Calculated properties

At the ωB97M-V//r²SCAN+rVV10 with a CCSD(T) cluster correction level, the reaction Si2H5* → SiH* + SiH4(g) (elimination from an adsorbed fragment; the group's SiH3 leaves with one of its own H atoms) at the two atoms of one dimer (Ge-Si2H5 and Ge-H) on otherwise H-covered Si(001)-2×1 (2.36 nm² cell) (remark: not checked against measurements) shows an activation barrier from the start of the path of 1.98 eV, a reverse barrier from an intermediate of 0.06 eV and an overall activation energy, largest rise from any state to a later one, with desorption included of 2.11 eV.
At the RPBE//r²SCAN+rVV10 level, the reaction O-H* + RuCp2 → O-Ru(C5H5)* + CpH (first ligand exchange) on hydroxylated (101) surface of α-cristobalite SiO2, 4.9 OH nm⁻², all single silanols (cell cross-section 1.63 nm² parallel to the surface) (remark: r2SCAN+rVV10 missed its lab check on barriers) shows a ΔE‡ (from the adsorbed state) of 1.87 eV, an ETS relative to separated reactants of 2.07 eV, a reverse activation barrier measured from the adsorbed final state of 0.50 eV and an overall activation energy, largest rise from any state to a later one, with desorption included of 2.17 eV.
According to r²SCAN+rVV10, the reaction CH3* + H* → CH4(g) (recombinative desorption) at two bonded surface atoms (Si-CH3 and Si-H) on Si(110) surface with all other surface sites capped by H (cell cross-section 1.25 nm² parallel to the surface) (remark: this method missed its lab check on barriers) has an activation barrier from the start of the path of 2.98 eV and a reverse activation barrier measured from the adsorbed final state of 1.13 eV.
According to rev-vdW-DF2//r²SCAN+rVV10, the reaction N-Ta(NtBu)(NEt2)2* + NH3 → N-Ta(NtBu)(NH2)(NEt2)* + HNEt2 (co-reactant's ligand exchange; following N-H* + Ta(NtBu)(NEt2)3 → N-Ta(NtBu)(NEt2)2* + HNEt2; the grafted Ta is bonded to one NH of the surface) on NH2/NH-terminated β-Si3N4(0001) (6.0 NH2 nm⁻², 6.0 NH nm⁻²) (cell cross-section 1.50 nm² parallel to the surface) (remark: r2SCAN+rVV10 missed its lab check on barriers) has a ΔE‡ (from the adsorbed state) of 1.01 eV, an ETS relative to separated reactants of 0.52 eV, a reverse activation barrier measured from the adsorbed final state of 0.34 eV and an overall activation energy, largest rise from any state to a later one, with desorption included of 1.01 eV.